Computed values

According to DFT-PBEsol, the (010) surface of TiTaAl6 [C2/m] (5.7 Å film) has a density of states N(E) averaged over approximately E<sub>F</sub> ± 0.2 eV of 0.734 states/eV per atom.

According to DFT-PBEsol, FeRu<sub>3</sub> [P6<sub>3</sub>/mmc, No. 194] has a density of states N(E) averaged over approximately E<sub>F</sub> ± 0.2 eV of 0.862 states/eV per atom.

At the DFT-PBE level, the (100) surface of PtNiGe [Pmmn] (5.6 Å film) shows a density of states N(E) averaged over approximately E<sub>F</sub> ± 0.2 eV of 0.583 states/eV per atom.

According to DFT (r2SCAN), the (0 0 1) face of VO<sub>2</sub>(B) [C2/m, No. 12] (6.2 Å film) has a density of states N(E) averaged over approximately E<sub>F</sub> ± 0.2 eV of 0.278 states/eV per atom, a spin polarization P close to the Fermi level of 100 % and a maximum spin magnetic moment on a single atom of 0.835 μB.

At the DFT (LDA) level, InBSb<sub>2</sub> [P3m1, No. 156] shows a density of states N(E) averaged over approximately E<sub>F</sub> ± 0.2 eV of 0.249 states/eV per atom and an average band velocity magnitude at E<sub>F</sub> of 4.774 10⁵ m/s.

At the DFT-PBE level, the (11-20) surface of MnHgTe2 [R3m] (6.8 Å film) (remark: not the ground state; doubtful) shows a density of states N(E) averaged over approximately E<sub>F</sub> ± 0.2 eV of 0.144 states/eV per atom and a spin polarization P close to the Fermi level of -40.41 %.

At the DFT-PBE level, the MoSiC<sub>2</sub> (11-20) surface [R3m, No. 160] (6.2 Å film) (remark: doubtful) shows a density of states N(E) averaged over approximately E<sub>F</sub> ± 0.2 eV of 0.337 states/eV per atom.

According to PBE+SOC, the CsCl-type LiPb (1 1 0) surface (17.6 Å film) (remark: doubtful) has a density of states N(E) averaged over approximately E<sub>F</sub> ± 0.2 eV of 0.362 states/eV per atom.

At the DFT (r2SCAN) level, the Sn<sub>3</sub>PtTe<sub>8</sub> (10-10) surface [P-3m1, No. 164] (7.4 Å film) shows a density of states N(E) averaged over approximately E<sub>F</sub> ± 0.2 eV of 0.335 states/eV per atom.

At the AM05 level, the (100) surface of ε-Ag3Sn [Pmmn] (9.5 Å film) shows a density of states N(E) averaged over approximately E<sub>F</sub> ± 0.2 eV of 0.264 states/eV per atom.

At the PBEsol+D3(BJ) level, the (100) surface of MgGaN [P4/nmm] (4.8 Å film) (remark: doubtful) shows a density of states N(E) averaged over approximately E<sub>F</sub> ± 0.2 eV of 0.139 states/eV per atom.

At the r²SCAN+SOC level, BaSi [Cmcm, No. 63] shows a density of states N(E) averaged over approximately E<sub>F</sub> ± 0.2 eV of 0.249 states/eV per atom.

At the AM05 level, the orthorhombic PtSi (0 1 0) surface [Pnma, No. 62] (7.3 Å film) shows a density of states N(E) averaged over approximately E<sub>F</sub> ± 0.2 eV of 0.363 states/eV per atom.

According to DFT (r2SCAN), CoCuGaAs [Pmn21] has a density of states N(E) averaged over approximately E<sub>F</sub> ± 0.2 eV of 0.357 states/eV per atom.

According to DFT (r2SCAN), the ThCr2Si2-type LaNi<sub>2</sub>As<sub>2</sub> (1 0 1) surface (11.4 Å film) has a density of states N(E) averaged over approximately E<sub>F</sub> ± 0.2 eV of 0.701 states/eV per atom.

According to DFT (r2SCAN), the LaCoSi (1 0 0) surface [P4/nmm, No. 129] (6.0 Å film) has a density of states N(E) averaged over approximately E<sub>F</sub> ± 0.2 eV of 0.847 states/eV per atom.

According to r²SCAN+rVV10, the Re<sub>3</sub>Ir (1 0 0) surface [I4/mmm, No. 139] (7.7 Å film) has a density of states N(E) averaged over approximately E<sub>F</sub> ± 0.2 eV of 0.939 states/eV per atom.

According to DFT-PBEsol, the RbFe<sub>2</sub>Bi<sub>2</sub> (1 0 1) surface [I4/mmm, No. 139] (3.5 Å film) has a density of states N(E) averaged over approximately E<sub>F</sub> ± 0.2 eV of 0.515 states/eV per atom, a spin polarization P close to the Fermi level of -60.09 % and a maximum spin magnetic moment on a single atom of 2.390 μB.

At the DFT (r2SCAN) level, the ordered Zr<sub>0.5</sub>Ti<sub>0.5</sub>N (11-20) surface [R-3m, No. 166] (9.3 Å film) (remark: doubtful) shows a density of states N(E) averaged over approximately E<sub>F</sub> ± 0.2 eV of 0.362 states/eV per atom.

According to DFT-PBEsol, a (100) surface slab of TiNbO<sub>4</sub> (about 10 Å thick ({110} on the underlying tetragonal axes)) (remark: doubtful: a missing or small moment may come from starting with too little spin, or none) has a density of states N(E) averaged over approximately E<sub>F</sub> ± 0.2 eV of 0.440 states/eV per atom.

At the DFT-PBEsol level, 1T-NiTe<sub>2</sub> shows a density of states N(E) averaged over approximately E<sub>F</sub> ± 0.2 eV of 0.532 states/eV per atom and an average band velocity magnitude at E<sub>F</sub> of 6.141 10⁵ m/s.

At the DFT (LDA) level, the (11-20) surface of WSiC2 [P3m1] (9.3 Å film) shows a density of states N(E) averaged over approximately E<sub>F</sub> ± 0.2 eV of 0.347 states/eV per atom.

At the DFT-PBE level, the (0 0 1) face of bunsenite (NiO) (8.4 Å film) (remark: not the ground state) shows a density of states N(E) averaged over approximately E<sub>F</sub> ± 0.2 eV of 0.549 states/eV per atom, a spin polarization P close to the Fermi level of -2.15 % and a maximum spin magnetic moment on a single atom of 1.479 μB.

At the revPBE level, the TaW<sub>2</sub> (10-10) surface [P-3m1, No. 164] (3.9 Å film) shows a density of states N(E) averaged over approximately E<sub>F</sub> ± 0.2 eV of 1.198 states/eV per atom.